Simulation summary

crystal; space group; case; theory; result
PdCuTe4; P2/m; -; HSEsol; N(E) within ~0.4 eV of E_F 0.419 states/eV per atom
Ge2Hf3NZr3; P31m; 1 + 1 superlattice; r2SCAN+rVV10; N(E) within ~0.4 eV of E_F 0.710 states/eV per atom
rutile NbO2; P42/mnm; -; vdW-DF-cx; N(E) within ~0.4 eV of E_F 0.471 states/eV per atom
CoInNiPdSb; Pmc21; 2 + 2 superlattice; r2SCAN; "N(E) within ~0.4 eV of E_F 0.684 states/eV per atom; spin polarisation of the electronic states near the Fermi level -23.50 %"
CdTe; P63/mmc; -; r2SCAN; N(E) within ~0.4 eV of E_F 0.279 states/eV per atom
CoPbSn; P4/nbm; 2 + 2 superlattice; PBEsol; N(E) within ~0.4 eV of E_F 0.743 states/eV per atom
BaBi2Zn2; I4/mmm; -; r2SCAN; N(E) within ~0.4 eV of E_F 0.246 states/eV per atom
Cu3In; Pm-3m; -; HSE06; N(E) within ~0.4 eV of E_F 0.224 states/eV per atom
SnTi2; P63/mmc; -; TPSS; N(E) within ~0.4 eV of E_F 0.914 states/eV per atom
Cr3Ge2Mo3; R-3; 2 + 2 superlattice; r2SCAN; N(E) within ~0.4 eV of E_F 0.644 states/eV per atom
Ni2TiZr; Pm; 1 + 1 superlattice; optB88-vdW; N(E) within ~0.4 eV of E_F 0.870 states/eV per atom
AgAuMg2Y4; P4/mmm; 1 + 1 superlattice; LAK; N(E) within ~0.4 eV of E_F 0.757 states/eV per atom